Computed values

| formula | system | theory | change in cation energy upon geometry optimization from the neutral structure (cation rearranges) [eV] | change in anion energy upon optimization from the neutral structure (anion rearranges) [eV] |
|---|---|---|---|---|
| gaseous YPhCl2 | name: dichloro(phenyl)yttrium | ωB97M-V//ωB97X-D3(BJ) | -1.58 | -0.31 |